DFT results

Within HSE12s, Cr₃N(112̄0) (P6₃22) (6.9 Å thick) (remark: doubtful: it includes the strain energy of another functional's geometry) is found to have a surface energy of 2.40 J/m².